First-principles data

WOCl4 adsorbed on a full inhibitor layer of aniline (bound by aniline → C6H6N* + ½ H2; 2.7 per nm²), less one molecule per cell, on bare W(110) (1.48 nm² cell) was studied in r²SCAN+rVV10, where its shortest adsorbate–surface O–W distance (O of the adsorbate, W of the surface) equals 2.03 Å, its shortest W_mol···W_surf contact equals 2.57 Å, its Δz of the precursor's W from the undisturbed layer's top heavy atom, positive above it equals -0.1 Å and its Bader charge of the adsorbate equals -2.27 e. Within r²SCAN+rVV10, MoO2Cl2 adsorbed on bare WC(0001), W-terminated (cell footprint 0.88 nm²) (remark: a bond of the adsorbed molecule is much longer than in the gas; a lower, reacted state exists; a structure isn't fully relaxed) is found to have a shortest adsorbate–surface O–W distance (O of the adsorbate, W of the surface) of 2.00 Å, a shortest adsorbate–surface Cl–W distance (Cl of the adsorbate, W of the surface) of 2.55 Å, a max. Δd/d0 of the molecule's Mo-O bonds on adsorption of 23 % and a Bader charge of the adsorbate of -1.72 e.